DFT results

Formula	Space group	Case	Theory	Remark	Result
lanthanum molybdenum tungsten nitride La₂MoWN₆	Pm	-	WC	-	formation energy per atom -1.30 eV/atom
platinum germanide PtGe	P3m1	-	PBEsol	-	min. optical phonon freq. at Γ (imag. as negative) 42.46 1/cm
PbZn3TeSSe2	Cm	-	OFR2	doubtful: the cell and its end members may not have kept one structure	mixing energy relative to PbZn₃S₂Se₂ and PbZn₃Te₂Se₂ in the Cmm2 structure -9.455 meV atom⁻¹
Zr₂N₂Te	P6₃/mmc	under an applied pressure of 10 GPa	AM05	-	mean atomic volume 15.3 Å³ per atom